Computed values

Compound; Space group; Functional; Remark; Enthalpy of formation [eV per atom]
VMoSi2; Pmm2; DFT (PBEsol); -; -0.35
InAlS3; R3c; DFT (r2SCAN); -; -0.97
K2NaInF6; I4/m; hybrid DFT (HSE06); -; -2.85
Sc4PAsBiSb; P2/m; DFT (PBEsol); -; -1.15
Ga2AsN; Cm; PET-OMAD-S (machine-learned potential); -; -0.28
Al2TeSeAt2; P-1; DFT (LDA); -; -0.64
Ta2TiC3; Immm; RPA@r2SCAN; -; -0.85
Nb3W3Ge2Si; P-62m; hybrid DFT (HSE06); -; -0.40
Pb2CdSnSe4; R3m; optB88-vdW; -; -0.55
NiCu8; I4/mmm; DFT (PBEsol); -; 0.00
Zr3VN4; Pmm2; DFT (PBEsol); -; -1.61
Mn2CSb; P6_3/mmc; SevenNet-0 (machine-learned potential); doubtful: it relaxed to a cell whose proportions differ from the given one's by over 8%; 0.03
Ta2NbAsB2; Amm2; DFT (PBEsol); -; -0.08
SrPdSn2Si; I4mm; r2SCAN+rVV10; -; -0.58
HgSnS2; R-3m; r2SCAN+rVV10+SOC; -; -0.34
ZnHfAs2; R-3m; SevenNet-l3i5 (machine-learned potential); -; -0.44
RbBa2TlI6; R3; DFT (r2SCAN); -; -1.85
Cs2PbSeSO8; R3m; DFT (r2SCAN); -; -1.57
Ba10CaLa; I4/mmm; revTPSS; doubtful: it includes the strain energy of another functional's geometry; 0.06
KFeO6Cl; P312; r2SCAN+rVV10; -; -0.58
Zr2GaC; R3m; hybrid DFT (HSE06); doubtful: it includes the strain energy of another functional's geometry; -0.85
TiAg2; I4/mmm; DFT (r2SCAN); -; 0.06
HfSc3Ni2; Fmm2; DFT (PBEsol); -; -0.28
BeCu2SnSe2S2; C2; DFT (LDA); -; -0.51